Computed values

According to strained cells' levels (r²SCAN, without spin-orbit coupling), Ag₂GeS₃ (Cmc2₁) has an electrons' deformation potential of 5.4 eV.
According to DFT-r2SCAN, a (1 1 1) slab of BaAu₃Cd₂ (Cmcm) has a work function of 4.07 eV.
At the DFT-r2SCAN level, K₂Ba₂O₃ (R-3m) shows a magnetic moment of 0.00 μB/atom.
At the phonons alone in r²SCAN, at 300 K level, Ta₅Ge₃ (I4/mcm) shows a mean free path of electrons at 300 K in r2SCAN of 5.5 nm.
At the DFT-r2SCAN level, the (211) surface of B2 HfCo (Pm-3m) shows a surface energy of 2.46 J/m2.
According to r²SCAN's bands fitted to HSE06's (with spin-orbit coupling), ordered ZnTe₀.₅S₀.₅ (I-42d) (temperature: 600, bands: hse06, carriers: electrons, doping: 19) has a band gap of the bands used, in HSE06 with spin-orbit coupling of 2.46 eV.
At the DFT-HSE06 level, stannite Cu₂CdSiTe₄ shows a calculated least direct gap of 1.28 eV.
According to r²SCAN+rVV10, Ag₂CdSiSe₂S₂ (C2) has a largest acousto-optic figure of merit for longitudinal sound of 27.43 10⁻¹⁵ s³/kg, a largest Brillouin figure n⁷p²/ρv of 1070.2 10⁻⁹ m² s/kg, a change of the mean refractive index with pressure of 5.63 10⁻³ per GPa and a largest stress-optic coefficient of 63 per TPa.